- NiAs/6H-SiC(0001) contact: r²SCAN with HSE06 band edges (remark: this method failed its lab check) n-type Schottky barrier height 0.92 eV, p-type Schottky barrier height 1.99 eV
- tetragonal TiAl(101) contact to cubic K2O(111): r²SCAN+rVV10 with HSE06 band edges (remark: this method failed a lab check: a barrier's change between two metals on one substrate) n-type Schottky barrier height 2.54 eV, p-type Schottky barrier height 0.67 eV
- Nb(110) deposited on fluorite-structured SrF2(111): r²SCAN+rVV10 with HSE06 band edges n-type Schottky barrier height 2.50 eV
- Si(001)/NiSi(001) heterointerface with Se atoms occupying Si sites, sheet concentration of 1.12×10¹⁴ atoms/cm²: DFT (r2SCAN) (remark: a nearly equal site gives another shift; an idealized interface; this method failed its lab check) electron Schottky barrier height 0.54 eV, SBH for holes 0.24 eV